First-principles data

| crystal | space group | system | theory | result |
|---|---|---|---|---|
| Ti₂SnPtS₈ | P2/m | +0.5% equibiaxial strain in (001) | rev-vdW-DF2 | mean atomic volume 20.0 Å^3/atom |
| CsKCa₂Bi₂ | P4mm | - | MVS | electron effective mass 0.64 m₀ |